Computed values

r2SCAN+rVV10 gives Cd3SeS2 [Fdd2] a calculated band gap of 1.32 eV.